Simulation summary

HSE run on scheelite ZrGeO4, La substituting for Zr, substitution level 1/4 finished: calculated widest DOS gap near the Fermi level EF = 4.277 eV, calculated electronic gap between occupied and empty levels = 1.087 eV, total magnetization of the cell = 1 μ_B, maximum local spin moment = 0.403 μ_B